Calculated properties

## TiVSi₄ (space group Amm2), biaxially strained by +1.2% in the (010) plane
SevenNet-l3i5 (machine-learned potential) results
strain energy per atom: 1.973 meV per atom
mean biaxial stress (tension positive): 1.889 GPa

## ordered PbSe₀.₅Te₀.₅ (space group Pm), +3% (010) biaxial strain, out-of-plane dimension fixed
r2SCAN results
remark: doubtful
strain energy per atom: 12.64 meV per atom

## GeBi₂Te₄ (space group R3̄m), 8 GPa
rVV10 results
lowest q = 0 optical phonon frequency ν_opt (minus sign if imaginary): 42.49 1/cm

## In₄Al₂B₂Sb₃As₅ (space group Amm2), +2.25% [100]/[010] shear strain
r2SCAN results
strain energy per atom: 0.947 meV per atom
shear stress τ: 0.534 GPa

## hcp Y (space group P6₃/mmc)
CHGNet 0.3.0 (machine-learned potential) results
lowest q = 0 optical phonon frequency ν_opt (minus sign if imaginary): 46.48 1/cm

## MgLaHg₂ (space group Fm3̄m)
r2SCAN results
calculated bandgap: 0.00 eV

## ScCu₂InO₄ (space group P3̄m1)
PBE+U+D3(BJ)-ATM results
CBM effective mass: 0.43 m_0

## Sc4Al3N7 (space group R3m)
r2SCAN results
ΔEf: -1.82 eV per atom

## PbZnSSe (space group Pmm2)
PBE results
a-axis length: 4.140 Å
lattice parameter b: 5.560 Å
c-axis lattice parameter: 4.624 Å
density ρ: 5.985 g/cc
nearest-neighbor distance averaged over all atoms: 2.595 Å

## In₃Ga₃N₄Sb₂ (space group Cm), biaxially strained by +1.5% in the (100) plane
PBEsol results
longest In bond length in the first coordination shell: 2.229 Å
ε⊥ (normal to the (100) plane): -1.185 %

## Mg₂CdCaSe₄ (space group Cm), +3% (001) biaxial strain, out-of-plane dimension fixed
PBE+D3(BJ) results
hole conductivity effective mass (directional harmonic mean): 0.758 m_0

## AlB2-type MgB₂ (space group P6/mmm)
MS2 results
lowest q = 0 optical phonon frequency ν_opt (minus sign if imaginary): 344.9 1/cm

## Gd3Ru2Ga (space group Fd-3m)
PBE+U results
max. atomic spin moment ms: 7.000 Bohr magnetons

## MnPO₄ (space group Cmcm), biaxially strained by +2% in the (001) plane
r2SCAN results
remark: doubtful: it includes the strain energy of another functional's geometry
strain energy per atom: 13.53 meV per atom

## ScFeS₃ (space group Pm3̄m)
SevenNet-0 (machine-learned potential) results
remark: without LO-TO splitting
highest phonon wavenumber at q = 0 (without LO–TO splitting): 522 1/cm

## BaSrZr2O6 (space group I-42m)
r2SCAN results
calculated bandgap: 4.05 eV

## La₂CuTiSe₆ (space group Fm3̄m)
MACE-MPA-0 (machine-learned potential) results
ΔEf: -1.09 eV per atom

## ordered MoS₁.₇₅Se₀.₂₅ (space group P3m1), biaxially strained by -1.5% in the (0001) plane
HSE06 results
calculated bandgap: 1.21 eV

## SnGeTi₂O₈ (space group Pmmm), +0.8% strain applied along the [001] axis
HSE06 results
calculated smallest direct gap: 3.048 eV

## Mo2SSe3 (space group Pmn21), -0.8% biaxial strain in the (001) plane
rev-vdW-DF2 results
hole conductivity effective mass (directional harmonic mean): 1.018 m_0
strain energy per atom: 1.946 meV per atom
mean biaxial stress (tension positive): -1.848 GPa

## Rb2GeSnIBr5 (space group Pmmm)
PBEsol results
density ρ: 4.067 g/cc
nearest-neighbor distance averaged over all atoms: 3.023 Å
a-axis length: 5.610 Å
lattice parameter b: 5.789 Å
c-axis lattice parameter: 11.17 Å
average distance from the Ge site to its 6 nearest neighbors: 2.806 Å

## ordered Cd₀.₅Zn₀.₅Sb₂ (space group F222)
r2SCAN results
volume: 29.9 Å³ per atom

## SrPbZr₂O₆ (space group P4/mmm)
vdW-DF-cx results
volume: 14.3 Å³ per atom

## beta-Si₃N₄, biaxially strained by -1.5% in the (0001) plane
PBE results
strain energy per atom: 8.173 meV per atom
mean biaxial stress (tension positive): -8.316 GPa

## YBiTa₂O₄S₄, two-dimensional crystal
HSE06 results
calculated smallest direct gap: 2.737 eV

## ScNbH₂ (space group Pmmm)
PBE results
N(E) within ~0.2 eV of EF: 0.463 states/eV per atom
mean Fermi velocity ⟨vF⟩: 3.178 10⁵ m/s

## ScInO3 (space group R32), -4.5% biaxial strain in the (0001) plane
PBEsol results
volume: 11.7 Å³ per atom

## Sb₈Se₆Te₅S, two-dimensional crystal, biaxially strained in plane by +1%
PBE results
calculated bandgap: 0.50 eV

## ordered Ta₅Ge₁.₅Si₁.₅ (space group Fmm2)
PBE results
volume: 16.4 Å³ per atom

## 21R-SiC (space group R3m), -0.8% biaxial strain in the (0001) plane
vdW-DF-C09 results
hole conductivity effective mass (directional harmonic mean): 0.734 m_0
measured: unstrained SiC (phase not stated): hole mass 1 m_e (mean value)

## ordered Si₀.₅Ge₀.₅ (space group P6₃mc), biaxially strained by -1.5% in the (0001) plane
PBEsol results
a-axis length: 3.861 Å
c-axis lattice parameter: 12.95 Å
density ρ: 4.001 g/cc
nearest-neighbor distance averaged over all atoms: 2.378 Å
smallest first-neighbour distance of silicon: 2.357 Å
longest Si bond length in the first coordination shell: 2.416 Å

## Li₆SbBi (space group R3̄m)
PBEsol results
C13: 0.63 GPa
C33: 94.80 GPa
C44: 22.20 GPa
Poisson's ratio (Voigt–Reuss–Hill average): 0.184
longitudinal wave velocity of the polycrystalline aggregate: 3.897 km/s
polycrystalline transverse sound velocity: 2.425 km/s